| Compound | Space group | Method | Formation energy per atom [eV per atom] |
|---|---|---|---|
| Mg2RhSi | P6_3/mmc | DFT (r2SCAN) | -0.6 |